Computed values

| formula | space group | case | method | mean nearest-neighbour (NN) spacing [Å] | film thickness t from the outermost nuclear positions [Å] | smallest interatomic separation [Å] |
|---|---|---|---|---|---|---|
| LaSi2NbO8(100) surface | I-4m2, No. 119 | thickness t = 10.4 Å | GGA-PBE | 1.738 | 9.293 | 1.597 |